Calculated properties

a mean-field microkinetic model on rev-vdW-DF2 (worse than guessing on published processes) predicts that thermal ALD of TiAl on Al-terminated γ-TiAl(110) from Ti(N(CH3)2)3Cp, then AlI3, then H2 (doses: 10 Pa for 2 s then 100 Pa for 10 s then 100 Pa for 10 s, with 5 s purges) (remark: this model missed its lab check; the model has no sink for the precursor's carbon, so any that stays limits growth; saturation is unsure, as dense layers rebuild the surface; etching, with solid TiC favoured; that may be false, as this functional puts deposition too far uphill) has a net Al atom uptake per ALD cycle at 300 °C of -0.78 atoms/nm² and a net Ti atom uptake per ALD cycle at 300 °C of -0.78 atoms/nm².

a mean-field microkinetic model on optB88-vdW//rev-vdW-DF2 (worse than guessing on published processes) gives thermal ALD of Al3Ta on Al-terminated Al3Ta(110) from TaBr5, then AlH(CH3)2 (doses: 10 Pa for 2 s then 100 Pa for 10 s, with 5 s purges) (remark: this model missed its lab check; saturation is unsure, as dense layers rebuild the surface; the cycles deposit an excess of the co-reactant's metal, off the film's composition; the amount may depend on the film's assumed reach; the co-reactant alone keeps depositing its own metal) a net Al atom uptake per ALD cycle at 300 °C of 58 atoms/nm², a net Ta atom uptake per ALD cycle at 300 °C of 7.2 atoms/nm², a net Al atom uptake per ALD cycle at 400 °C of 4000 atoms/nm² and a net Ta atom uptake per ALD cycle at 400 °C of 14 atoms/nm².

a mean-field microkinetic model on optB88-vdW//rev-vdW-DF2 (worse than guessing on published processes) predicts that thermal atomic layer deposition of IrAl on the Al/Ir-terminated IrAl(110) surface using iridium acetylacetonate (Ir(acac)3) followed by Al(CH₃)₂Cl and then H₂ (doses: 10 Pa for 2 s then 100 Pa for 10 s then 100 Pa for 10 s, with 5 s purges, acac: acetylacetonate) (remark: this model missed its lab check; the model has no sink for the precursor's carbon, so any that stays limits growth; some by-products' volatility is assumed; saturation is unsure, as dense layers rebuild the surface; no growth of IrAl; that may be false, as this functional puts deposition too far uphill; not yet steady) has a net Al atom uptake per ALD cycle at 300 °C of 0.12 atoms/nm², a net Ir atom uptake per ALD cycle at 300 °C of 0.039 atoms/nm², a net Al atom uptake per ALD cycle at 400 °C of 0.061 atoms/nm² and a net Ir atom uptake per ALD cycle at 400 °C of 0.019 atoms/nm².

a mean-field microkinetic model on rev-vdW-DF2 (worse than guessing on published processes) predicts that thermal-mode ALD of Al₃Ti, step 1 TiF₄, step 2 AlCl₃, step 3 H₂, on the Al-terminated Al₃Ti(110) growth surface (doses: 10 Pa for 2 s then 100 Pa for 10 s then 100 Pa for 10 s, with 5 s purges) (remark: this model missed its lab check; saturation is unsure, as dense layers rebuild the surface; no growth of Al3Ti; that may be false, as this functional puts deposition too far uphill; the amount may depend on the film's assumed reach) has a net Al atom uptake per ALD cycle at 200 °C of 0.00 atoms/nm² and a net Ti atom uptake per ALD cycle at 200 °C of 0.00 atoms/nm².